According to r²SCAN+D3(BJ), TaPt2S3Se3 in P3m1 has a volume per atom of 20.6 A^3/atom.